DFT-r2SCAN gives ZrAuGe2 (P4/mmm) a D(E) averaged from about 0.2 eV below to about 0.2 eV above E_F of 0.372 states/eV per atom, an isotropically averaged Drude plasma energy of 6.189 eV, an ab-plane unscreened plasma frequency of 6.273 eV, a Drude plasma energy ħω_p along the c axis of 6.018 eV, a ⟨ρλ⟩ (orientational average) of 11.92 10⁻¹⁶ Ω m² and a basal-plane ρλ of 11.76 10⁻¹⁶ Ω m².
DFT-HSE06 predicts that PdSO4 (palladium sulfate) (C2/c) has a calculated minimum direct energy gap of 3.223 eV.
r²SCAN+rVV10 predicts that SnGeO2 (P4mm) (remark: without LO-TO splitting) has a highest-frequency Γ mode without LO–TO splitting of 500 1/cm.
DD-r²SCANH gives AlInBeTe2Se2 (C2) a calculated band gap of 1.85 eV.
rVV10 predicts that Zn2Hg2BeSe5 (I-4m2) has an enthalpy of formation of -0.43 eV atom⁻¹.
r²SCAN+SOC predicts that Ti4IrCu (P4/mmm) has an enthalpy of formation of -0.44 eV atom⁻¹.
DFT-PBEsol predicts that CuPt-ordered Ga0.5Al0.5As (-1.5% biaxial strain in the (0001) plane) has a volume per atom of 22.3 A^3/atom.
DFT-PBEsol predicts that GaHf2C (P63/mmc) has a K_0 of 150 GPa.
PET-OMAD-S (machine-learned potential) predicts that MoN (molybdenum mononitride) (P63/mmc) (+2.4% biaxial strain in the (10-10) plane) (remark: without LO-TO splitting) has a highest-frequency Γ mode without LO–TO splitting of 575 1/cm.
HSE03 gives IrMo2Si3 (P4/mmm) (+2% biaxial strain in the (110) plane) (remark: without LO-TO splitting) a highest-frequency Γ mode without LO–TO splitting of 366 1/cm.
DFT-PBEsol gives AlGa4N2P3 (R3m) (remark: without LO-TO splitting) a highest-frequency Γ mode without LO–TO splitting of 676 1/cm.
r²SCAN+SOC predicts that Ca3Ag2Ge (P4/mmm) has a D(E) averaged from about 0.2 eV below to about 0.2 eV above E_F of 0.465 states/eV per atom.
HSEsol predicts that Sc2S2O6ClF (Pm) (on the lattice of Sc2Se2O6ClF) has a calculated minimum direct energy gap of 5.224 eV.
DFT-PBEsol gives ordered Lu2Se2.5S0.5 (P-1) (on the lattice of Y4Se5S) a static dielectric constant of 22.1.
DFT-HSE06 predicts that BaCuAgVS4 (C2) has a largest local magnetic moment (spin contribution) of 1.000 μB.
DFT-HSE06 gives Ag2BeSiTe4 (I-42m) (remark: without LO-TO splitting) a highest-frequency Γ mode without LO–TO splitting of 460 1/cm.